monoclinic HfO2 (P21/c), Ca on Hf's site next to a vacancy of O, charge +1, spin 1/2, on the O site with 3 Hf at a mean 2.08 Å, about C1 symmetry, nucleus: O with 4 Hf at 2.14 to 2.24 Å, 2.71 Å from the atom with the most spin; r2SCAN on HSE06 geometries (remark: this charge is never the stable one); e²qQ/h for ¹⁷O -0.83 MHz; N↑ − N↓ in the atom's Voronoi cell 0.022 electrons